First-principles data

| Crystal | Case | Method | Remark | Base-10 logarithm of the dilute-gas permeability P in mol/(m s Pa) at 200 °C, median across 5 cells | Base-10 logarithm of the dilute-gas permeability P in mol/(m s Pa) at 400 °C, median across 5 cells | Base-10 logarithm of the dilute-gas permeability P in mol/(m s Pa) at 900 °C, median across 5 cells |
|---|---|---|---|---|---|---|
| amorphous SiO2 (low density) | one H2O molecule | transition-state theory on PBE0-D3(BJ) on r2SCAN+rVV10 geometries | not checked against measurements; the glass is a bond-switching model; uncertain by an order of magnitude or more; a real film may be far more permeable; in some cells what the saddle joins is unconfirmed, or a lower path may be missing, or the top is approximate, as no saddle converged, or one of the path's saddles is unconfirmed, so the barrier may be too low | -12.1 | -12.6 | -13.0 |